* Sr$_3$Ga$_{10}$GeO$_{20}$ in C2/m: DFT-r2SCAN electron effective mass along the b axis 0.33 m₀, conduction-band effective mass at 5° from the c axis 0.34 m₀, conduction-band effective mass 5° off the bc-plane normal 0.36 m₀
* BaIrCl$_6$ in C2/c: r²SCAN+rVV10 effective mass of electrons normal to the (100) plane 19 m₀, electron effective mass along the b axis 21 m₀
* K$_3$PrBi$_2$Se$_6$ in C2/m: r²SCAN+rVV10 electron mass parallel to the a-axis 0.42 m₀, electron effective mass along the b axis 0.43 m₀, effective electron mass along c* 5.5 m₀
* AuAlSe$_2$ in C2: r²SCAN+rVV10 electron effective mass along the b axis 0.28 m₀, effective mass of electrons at an angle of 20° to [101] 0.38 m₀, effective mass of electrons at an angle of 23° to [10$\bar{1}$] 0.61 m₀